DFT results

monoclinic hafnia in No. 14, yttrium–titanium defect pair (Y_Hf–Ti_Hf), charge 0, spin 1/2, about C1 symmetry, nucleus: Y with 7 O at 2.15 to 2.46 Å, part of the defect, 4.54 Å from the atom with the most spin by PBEsol on HSE06 geometries (remark: a lower, rearranged state exists) → net spin on the atom (in its Voronoi cell) 0.006 electrons